First-principles data

crystal, symmetry, system, theory, remark, substitution energy [eV]
Sc4Ru2GaSn, "R-3m, rhombohedral", "lead replacing tin (Pb_Sn), 1-in-4 replacement", LDA, doubtful: it includes the strain energy of another functional's geometry, 0.8